Simulation summary

Q: What does WC give for nickel disilicide (NiSi$_2$) (Fm-3m) (-0.75% (110) biaxial strain)?
A: The electronic DOS in a window of about ±0.2 eV centered on the Fermi energy is 0.296 states/eV per atom and the mean carrier speed at the Fermi energy is 6.452 10⁵ m/s.

Q: What does SevenNet-0 (machine-learned potential) give for CsRbLa$_2$O$_4$ (P-6m2) (+3% (0001) biaxial strain)?
A: The strain energy E$_s$ is 18.50 meV per atom and the average in-plane stress (tensile positive) is 4.617 GPa.

Task: estimate the optPBE-vdW result for PtRuCuAl (P42/mmc).
Answer: magnetic moment 0.14 Bohr magnetons per atom

Task: estimate the rMS-RPBEl result for CaZrPbO$_5$ (P-1) (uniaxially strained by -1.2% along [100]).
Answer: theoretical min. direct gap 1.970 eV